* LuOs2Si2 (100) surface in I4/mmm, 4.1 Å film: PBE density of electronic states g(E) within roughly 0.2 eV on either side of the Fermi level 0.981 states/eV per atom
* ZrN, (10-10) film, about 8 Å thick: PBE density of electronic states g(E) within roughly 0.2 eV on either side of the Fermi level 0.379 states/eV per atom
* RuCS (100) surface in Pmn2_1, 5.7 Å film: PBE (remark: doubtful) density of electronic states g(E) within roughly 0.2 eV on either side of the Fermi level 0.273 states/eV per atom
* Hf3ZrSe7Te in Cm, 2D form, 2 layers: LDA (remark: doubtful) density of electronic states g(E) within roughly 0.2 eV on either side of the Fermi level 0.116 states/eV per atom
* TaNbC2 (110) surface in P4/mmm, 8.9 Å film: r²SCAN+D3(BJ) (remark: doubtful) density of electronic states g(E) within roughly 0.2 eV on either side of the Fermi level 0.386 states/eV per atom
* TiAuAg2 in P4/mmm: PBEsol density of electronic states g(E) within roughly 0.2 eV on either side of the Fermi level 0.726 states/eV per atom, spin polarization ratio near the Fermi energy 25.59 %, largest on-site spin moment 0.707 Bohr magnetons
* CoPtSi4 in R-3m, (11-20) surface, 5.9 Å film: PBEsol density of electronic states g(E) within roughly 0.2 eV on either side of the Fermi level 0.484 states/eV per atom
* TaWMoSi6 (100) surface in Fmm2, 4.6 Å film: r2SCAN density of electronic states g(E) within roughly 0.2 eV on either side of the Fermi level 0.548 states/eV per atom
* WMoC2 in P-6m2: BLYP density of electronic states g(E) within roughly 0.2 eV on either side of the Fermi level 0.187 states/eV per atom, Fermi velocity averaged over the Fermi surface 5.484 10⁵ m/s
* ZrSi2 in Fddd, (001) surface, 8.9 Å film: PBE density of electronic states g(E) within roughly 0.2 eV on either side of the Fermi level 0.553 states/eV per atom
* Hf2TiSe6 in R-3, 2D form, 2 layers: LDA (VWN) (remark: doubtful) density of electronic states g(E) within roughly 0.2 eV on either side of the Fermi level 0.132 states/eV per atom
* NiRu (110) surface in P4/mmm, 7.2 Å film: r²SCAN+rVV10 density of electronic states g(E) within roughly 0.2 eV on either side of the Fermi level 1.604 states/eV per atom
* Pb, (001) film, about 7 Å thick, with Sb for the outermost Pb: PBEsol density of electronic states g(E) within roughly 0.2 eV on either side of the Fermi level 0.718 states/eV per atom
* NiAl, slab model of the (110) surface, about 12 Å thick: PBE density of electronic states g(E) within roughly 0.2 eV on either side of the Fermi level 0.476 states/eV per atom
* CuSe2 in Pnnm, (010) surface, 12.2 Å film: PBE density of electronic states g(E) within roughly 0.2 eV on either side of the Fermi level 0.511 states/eV per atom
* Hf4AuCu (100) surface in C2/m, 11.4 Å film: revPBE density of electronic states g(E) within roughly 0.2 eV on either side of the Fermi level 1.576 states/eV per atom